Calculated properties

Q: What does PET-MAD-S 1.6 (machine-learned potential) give for the H_{i}× defect in tungsten nitride (WN) [P63/mmc, no. 194] (supercell of 36 atoms, under nitrogen-rich conditions)?
A: The energy of formation is 1.94 eV.